Computed values

r²SCAN+rVV10 run on fluorinated m-HfO2(-111) slab with 18.3 F atoms per nm² of surface, surface Hf atom (bonded to 3 O, 4 F and H; 2.2 Å below the adsorbate-free surface's top heavy atom) beside intact adsorbed SiH3(NiPr2), surface coverage 0.76 nm⁻² (remark: the surface is metastable, as it has a lower form; a bond of the surface opens) finished: shortest bond length Hf-O = 1.96 Å, longest bond length Hf-O = 2.25 Å, shortest bond length Hf-F = 2.04 Å, longest bond length Hf-F = 2.38 Å, bond length Hf-H = 2.15 Å